Computed values

* Sc2IrInO8 in Cmmm, neutral antisite In on the Sc sublattice, 24-atom cell, μ_i = μ_i(pure element): DFT (PBEsol) formation energy 5.17 eV
* Cu2Al5 in R-3m, neutral antisite Al on the Cu sublattice, 49 atoms per supercell: DFT (r2SCAN) mean outward displacement of first-shell atoms from the defect site 0.033 Å, largest host-atom relaxation distance 0.101 Å
* SrCa5Zn6 in Cmmm: BEEF-vdW calculated E_g 0.00 eV
* (110) LuZn2 surface in Imma, film thickness 9.1 Å: hybrid DFT (HSE06) work function φ 3.44 eV
* CaRh4P3 in P4/mmm, neutral antisite P on the Ca sublattice, 32-atom cell, μ_i = μ_i(pure element): PET-OMat-S (machine-learned potential) formation energy 3.53 eV
* SnCoGe in F-43m, (110) surface, 10.4 Å film: DFT (r2SCAN) mean NN distance 2.497 Å, film thickness (nucleus to nucleus) 8.690 Å, closest atom–atom distance 2.385 Å
* Ba2Ir2SO3 in Pm: mBEEF (remark: doubtful: it includes the strain energy of another functional's geometry) enthalpy of formation -1.49 eV per atom
* CaZnIn in P31m, Ga incorporated on the Zn sublattice, substitution level 1/9: DFT-LDA (remark: doubtful: it includes the strain energy of another functional's geometry) energy of substitution -0.37 eV
* Pb3Mn3P2TeO14 in P321, neutral Te-on-Pb antisite, 46-atom cell, from the pure elements: DFT (r2SCAN) (remark: not the ground state) formation energy 2.93 eV
* (101) CaFeC surface in P4/nmm, film thickness 12.6 Å: DFT (PBEsol) E_surf 1.51 J m⁻²
* LaFeAl4 in Pmma: DFT (r2SCAN) density of states within about 0.4 eV of the Fermi energy 0.577 states/eV per atom
* Bi6Se4S2Te3 in Cm: PET-OMat-S+D3(BJ) (machine-learned potential) volume 29.4 Å³ per atom
* YCu6O8 in Fm-3m, neutral Y vacancy, 60-atom cell, μ_i = μ_i(pure element): BEEF-vdW (remark: doubtful: it includes the strain energy of another functional's geometry) formation energy 11.05 eV
* La6In2Sb, (10-10) thin film, film thickness ~8 Å, plane indexed on the ordered lattice: hybrid DFT (HSE06) work function φ 3.13 eV
* Hf4Zr3C3N4 in Cm, P substituting for C (site 2 of 3), 1 in 9: HSE03 density of states within about 0.4 eV of the Fermi energy 0.224 states/eV per atom
* CaAl2B2O7 in R32, In incorporated on the Al sublattice, substitution level 1/8: SG4 energy of substitution 4.43 eV
* Zn4S3Te in Cm, neutral O interstitial, 32-atom cell, μ_i = μ_i(pure element): DFT (PBEsol) formation energy -0.35 eV
* La3Cu2Sn2 in Immm: DFT (r2SCAN) magnetization M 0.12 Bohr magnetons per atom
* TiNiCo6 in Fm-3m: MACE-MPA-0 (machine-learned potential) polycrystalline shear modulus in the Voigt-Reuss-Hill approximation 83.33 GPa, VRH Young's modulus 218.3 GPa, highest Γ-point phonon frequency of the simulation cell 277.6 cm^-1, enthalpy of mixing ΔH_mix from the Pm-3m end members TiCo3 and NiCo3 52.05 meV atom⁻¹, isotropic Poisson ratio (VRH) 0.310, polycrystalline longitudinal sound velocity 5.987 km s⁻¹
* RuPdO4, (010) thin film, ~10 Å slab cut parallel to the {110} planes of the tetragonal parent structure: PBEsol+DMFT largest paramagnetic-state d-shell local moment at long times 1.657 μ_B, largest unscreened (instantaneous) d-shell local moment 2.221 μ_B
* (100) SrPdP surface in I41md, film thickness 6.3 Å: PBEsol+DMFT largest paramagnetic-state d-shell local moment at long times 0.046 μ_B, largest unscreened (instantaneous) d-shell local moment 0.787 μ_B, mass enhancement m*/m 1.013
* MnPd4 in I4/m: DFT (PBEsol) (remark: not the ground state) polycrystalline shear wave velocity 2.300 km s⁻¹, elastic-constant Debye temperature T_D 316.2 K
* (010) Ba2SrPd surface in Immm, film thickness 12.1 Å: rev-vdW-DF2 (remark: doubtful: it includes the strain energy of another functional's geometry) E_surf 0.43 J m⁻²
* (110) SrMoF6 surface in Fm-3m, film thickness 9.2 Å: hybrid DFT (HSE06) maximum local spin moment 1.381 μ_B
* strontium orthostannate (Sr2SnO4) in Cmce, Sc incorporated on the Sn sublattice, doped with 25% scandium: DFT (PBEsol) total spin moment per cell 1 μ_B, maximum local spin moment 0.192 μ_B
* indium (In) in P63/m, (11-20) slab, film thickness 8.8 Å: DFT (PBEsol) E_surf 0.37 J m⁻² [experiment: In (I4/mmm): mean surface energy 0.6 J/m²]
* LaYSeS in R3m, Hf incorporated on the Y sublattice, substitution level 1/7: DFT-LDA density of states within about 0.4 eV of the Fermi energy 0.492 states/eV per atom
* (110) Ho2PdZn surface in P4/mmm, film thickness 5.0 Å: DFT (PBEsol) density of states within about 0.2 eV of the Fermi energy 2.401 states/eV per atom, spin polarization P close to the Fermi level -69.32 %, maximum local spin moment 3.466 μ_B
* (100) ScNi2Al2 surface in P4/nmm, film thickness 3.8 Å: r²SCAN+rVV10 calculated E_g 0.00 eV
* Zr2WMo3 in R-3m, Ti incorporated on the W sublattice, substitution level 1/4: hybrid DFT (HSE06) energy of substitution 0.03 eV
* Ta2Nb4As3P3 in C2, Si incorporated on the P sublattice (next to 3 Nb and 3 Ta), substitution level 1/9: hybrid DFT (HSE06) calculated electronic gap between occupied and empty levels 0.000 eV
* (110) Ba2Zr3O8 surface in C2/m, film thickness 11.5 Å: DFT (r2SCAN) ionization potential 5.23 eV